Calculated properties

tetragonal RhAl2Cu2 (space group P4/n), m/n superlattice, m = 2, n = 2 / DFT (r2SCAN) / D_calc 7.172 g cm⁻³ / avg. NN distance rNN 2.474 Å / length of lattice vector a 6.054 Å / c lattice constant 7.175 Å / average distance between Cu and its 12 nearest neighbours 2.639 Å / average distance between Al and its 12 nearest neighbours 2.687 Å